rev-vdW-DF2 run on cyclo[C(CH2CH3)CH(O)CHCHCHCH](ads) + O(ads) → cyclo[C(CH2CH2)CH(O)CHCHCHCH](ads) + OH(ads) on Ru(10-15) (remark: not checked against measurements) finished: reaction energy with each species adsorbed separately = 0.04 eV
rev-vdW-DF2 run on SiH2(a) → SiH(a) + H(a) on the Mo(111) facet (remark: not checked against measurements) finished: reaction energy with each species adsorbed separately = -0.32 eV
RPBE//rev-vdW-DF2 run on the reaction CH3CCHCCH* → CH2CCHCCH* + H* on Al/Co-terminated CoAl(110) (remark: not checked against measurements) finished: reaction energy with each species adsorbed separately = -0.15 eV
RPBE//rev-vdW-DF2 run on surface reaction NbBr5_ads + Si_ads → NbBr4_ads + SiBr_ads on Si-terminated NbSi2(10-12) (remark: this method puts whole depositions too far uphill) finished: reaction energy with each species adsorbed separately = -0.93 eV
optB88-vdW//rev-vdW-DF2 run on surface reaction CNH_ads → CN_ads + H_ads on NiAl(110), Al/Ni termination (remark: not checked against measurements) finished: reaction energy with each species adsorbed separately = -0.07 eV
r2SCAN+rVV10//rev-vdW-DF2 run on reaction Ir(C2H4)2(acac)* + O* → Ir(CH3C(O)CC(CH3)O)(C2H4)2* + OH* on Ir(111), acac: acetylacetonate (remark: this method puts whole depositions too far uphill) finished: reaction energy with each species adsorbed separately = -0.22 eV
rev-vdW-DF2 run on reaction Rh(cyclo[CCHCHCHCH])(C2H4)2* → Rh(C2H4)2* + cyclo[CCHCHCHCH]* on Si-terminated MnP-type RhSi(011) (axes b < a < c) (remark: this method puts whole depositions too far uphill) finished: reaction energy with each species adsorbed separately = -0.36 eV
optB88-vdW//r2SCAN+rVV10 run on Cu (111), bare, reaction phenol → OPh* + H* (by O-H scission), 0.88 nm² periodic slab model (remark: not checked against measurements) finished: reaction energy with the products still adsorbed, referenced to the separated reactants = -0.45 eV
rev-vdW-DF2//r2SCAN+rVV10 run on hydroxylated monoclinic ZrO2(-111), with 4.5 bridging OH per nm², carrying the product of O-H* + MoO2Cl2 → O-MoO2Cl* + HCl, reaction MoO2Cl* + H2 → (MoO2Cl·H2)* (with its H-H bond parted), 1.33 nm² cell (remark: not checked against measurements; a structure isn't fully relaxed; the precursor's own reaction is doubtful) finished: reaction energy with the products still adsorbed, referenced to the separated reactants = 0.31 eV
rev-vdW-DF2 run on surface reaction EtCpH(ads) → EtCp(ads) + H(ads) on Rh(211), EtCpH: 1-ethylcyclopentadiene (remark: not checked against measurements) finished: reaction energy with each species adsorbed separately = -0.31 eV
HSE06-D3(BJ)//r2SCAN+rVV10 run on amorphous SiO2 with a surface OH concentration of 4.1 per nm², reaction O-H* + O-SiH2(NEt2)* → (O)2SiH2* + HNEt2 (later ligand exchange; following O-H* + SiH2(NEt2)2 → O-SiH2(NEt2)* + HNEt2; the grafted Si is bonded to one O of the surface), 1.45 nm² simulation cell (remark: not checked against measurements; one patch of a glass that a learned potential made) finished: reaction energy to separated products at the most favourable site found = 0.20 eV
optB88-vdW//rev-vdW-DF2 run on dissociation step SiH3N(CH3)2(a) → N(CH3)2(a) + SiH3(a) on the Si-terminated (10-11) slab of hexagonal MoSi2 (remark: not checked against measurements) finished: reaction energy with each species adsorbed separately = -0.74 eV
rev-vdW-DF2//r2SCAN+rVV10 run on Ti(0001) + 0.8 F nm⁻² (terrace), etch step *Ti + *F → TiF(g) (the Ti is an adatom, and takes F from the terrace), in-plane supercell area: 1.19 nm2 (remark: not checked against measurements; its electronic state is in doubt; r2SCAN+rVV10's magnetism here may be an artefact) finished: energy of reaction to the adsorbed products, desorption energy not included = 0.29 eV
rev-vdW-DF2 run on H transfer from adsorbed CHOH to the Ni/Si-terminated NiSi(010) surface (unit cell with b < a < c) to give HCO* and H* (remark: not checked against measurements) finished: reaction energy with each species adsorbed separately = -0.75 eV
rev-vdW-DF2//r2SCAN+rVV10 run on clean GaAs(110), reaction Ga(CH3)3(g) → Ga(CH3)2* + CH3* (dissociative adsorption; Ga(CH3)2 goes to the As atom and CH3 to the Ga atom) at two top atoms that surface each other across a trough (bare Ga and bare As), 1.35 nm² cell (remark: not checked against measurements) finished: reaction energy with the separated reactants as the zero of energy, to the product = -0.87 eV
rev-vdW-DF2 run on reaction Ti(Cp)* → Ti* + (Cp)* on Al-terminated Al3Ti(110) (remark: this method puts whole depositions too far uphill) finished: reaction energy with each species adsorbed separately = 2.01 eV
r2SCAN on r2SCAN+rVV10 geometries run on InGaZnO4 in the amorphous state, reaction Zn-O + H2O → Zn-OH + H-O of one molecule with one Zn-O bond, at one 1.99 Å bond picked for a low product, with the attacked Zn bonded to 4 O, and the leaving O to 1 Ga, 1 Zn and 1 In at angles of 100° and 116° to the bond (remark: the same calculation in r2SCAN+rVV10 missed its lab check on reaction energies; a learned potential made the glass; other bonds change too; the search is unsure in glasses with a metal; the molecule falls apart with no barrier; includes a lasting rearrangement of the glass) finished: reaction energy relative to the gas-phase molecule and the pristine glass (negative = exothermic) = -0.38 eV
RPBE//rev-vdW-DF2 run on I loss from cyclic CH(SiI3)CHCHCHCH* to cyclic CH(SiI2)CHCHCHCH* and adsorbed I on Si-terminated NiSi2(111) (remark: not checked against measurements) finished: reaction energy with each species adsorbed separately = -0.76 eV
RPBE//rev-vdW-DF2 run on Al(C2H5)3* dissociation into Al(C2H5)2* and C2H5* on the Al/Sc-terminated Al3Sc(111) surface (remark: this method puts whole depositions too far uphill) finished: reaction energy with each species adsorbed separately = -0.36 eV
r2SCAN+rVV10 run on W(110) + 0.9 I nm⁻² (terrace), etch step *WI2 + *I → WI3(g) (the W is an adatom, and takes I from the terrace), in-plane supercell area: 1.13 nm2 (remark: not checked against measurements; other bonds change too) finished: energy of reaction to the adsorbed products, desorption energy not included = 0.36 eV
rev-vdW-DF2 on r2SCAN+rVV10 geometries run on amorphous SiOₓ with x = 1.75 (modelled as Si40O70), reaction Si-O + HF → Si-F + H-O of one molecule with one Si-O bond, at one 1.65 Å bond picked for a low transition state, with the attacked Si bonded to 3 O and 1 Si, and the leaving O to 2 Si at an angle of 135° to the bond (remark: the same calculation in r2SCAN+rVV10 missed its lab check on reaction energies; the glass is a bond-switching model) finished: reaction energy relative to the gas-phase molecule and the pristine glass (negative = exothermic) = -0.73 eV
optB88-vdW//r2SCAN+rVV10 run on OH-terminated amorphous HfO2 (6.7 OH nm⁻²), reaction WF6 → WF5* + F*, 1.19 nm² periodic slab model (remark: not checked against measurements; one patch of a glass that a learned potential made; other bonds change too) finished: reaction energy with the products still adsorbed and the surface annealed, referenced to the separated reactants = -1.86 eV
optB88-vdW//rev-vdW-DF2 run on dissociation of adsorbed HCO into adsorbed CH and an adsorbed O atom on Si-terminated PtSi(011) (axes b < a < c) (remark: not checked against measurements; the surface itself rearranges) finished: reaction energy with each species adsorbed separately = 0.01 eV
optB88-vdW//rev-vdW-DF2 run on the reaction SiH3* → SiH2* + H* on Si-terminated Mo5Si3(110) (remark: not checked against measurements) finished: reaction energy with each species adsorbed separately = 0.00 eV